DFT results

[WC] GaSrSi (P-6m2, #187): density of states within about 0.2 eV of the Fermi level = 0.385 states/eV per atom, mean Fermi velocity = 6.132 10⁵ m/s, Drude plasma energy (mean over directions) = 4.264 eV, Drude plasma energy (in the basal plane) = 4.750 eV, Drude plasma energy (along c) = 3.069 eV, resistivity times mean free path, ρλ (mean over directions) = 18.95 10⁻¹⁶ Ω m²
[optB88-vdW] AlIn3Sb2As2 (R3m, #160): density of states within about 0.2 eV of the Fermi level = 0.041 states/eV per atom